{"formula": "MgZn5Se4Te2", "sg": "P3m1", "xc": "PET-OMat-S (machine-learned potential)", "remark": "without LO-TO splitting", "highest optical phonon frequency at Γ [cm-1]": 278}